Task: estimate the rVV10 result for Ti3InS6 (P-3m1).
Answer: near-Fermi-level density of states (DOS, window half-width ≈ 0.4 eV) 0.432 states/eV per atom

Q: What does r2SCAN+SOC give for the (11-20) surface plane of Sc3Sb2S (P-3m1, #164) (film 3.9 angstroms in thickness)?
A: The calculated E_gap is 0.00 eV.

Q: What does r2SCAN+rVV10+SOC give for Ga substituting for In in InAl2C (P63/mmc) (1 in 8)?
A: The substitution energy is -0.05 eV.

Task: estimate the v2-sregTM result for neutral B in an interstitial position in LaRhGa5 (P4/mmm, #123) (28-atom supercell).
Answer: near-Fermi-level density of states (DOS, window half-width ≈ 0.4 eV) 0.361 states/eV per atom

Task: estimate the DFT (LDA) result for TaV2Ru (F-43m) (remark: doubtful: it includes the strain energy of another functional's geometry).
Answer: E_f -0.23 eV atom⁻¹

Q: What does EV93 give for K5CoSeO2 (P4/mmm, #123)?
A: The maximum site-projected spin moment is 1.798 μB.

Task: estimate the evGW@r2SCAN result for Na2MnSiSe4 (P-4, #81).
Answer: calculated maximum gap around the Fermi energy 3.821 eV and calculated energy of the lowest unoccupied state relative to the highest occupied state 3.821 eV

Q: What does r2SCAN+rVV10 give for the neutral Br vacancy (next to 1 Ca and 2 Pb) in a sheet of CaPb2Br6 (27-atom supercell) (remark: doubtful)?
A: The electron affinity (EA) is 4.29 eV.

Q: What does r2SCAN+SOC give for the neutral Se vacancy (site 1 of 5) in Sc2Ge2Se5 (Cm, #8) (36-atom supercell)?
A: The calculated energy of the lowest unoccupied state relative to the highest occupied state is 0.251 eV.

Task: estimate the DFT-HSE06 result for the neutral Sc vacancy in Sc2CoSi2 (P4/mbm, #127) (30-atom supercell).
Answer: near-Fermi-level density of states (DOS, window half-width ≈ 0.4 eV) 0.445 states/eV per atom

Task: estimate the DFT-r2SCAN result for Nb2Se (P4/nmm, #129).
Answer: near-Fermi-level density of states (DOS, window half-width ≈ 0.4 eV) 0.562 states/eV per atom

Q: What does r2SCAN+D3(BJ)-ATM+SOC give for Cd substituting for Al (site 3 of 3) in In2Al5Sb7 (I-4m2) (1 in 10) (remark: doubtful: it includes the strain energy of another functional's geometry)?
A: The substitution energy is 0.76 eV.